DFT results

amorphous InGaZnO_x (In/Ga/Zn molar ratio 2/1/1), 18 Zn atoms, defect-free, melt-quenched sample 1 by LAK on r²SCAN geometries (remark: such values missed their lab check; a learned potential made the glass) => mean absolute ⁶⁷Zn NQCC (C_Q) over all Zn nuclei 21.0 MHz, mean absolute ⁶⁷Zn quadrupolar coupling constant C_Q over the 13 sites coordinated by 4 O atoms 20.7 MHz, mean absolute ⁶⁷Zn quadrupolar coupling constant C_Q over the 4 sites coordinated by 5 O atoms 12.7 MHz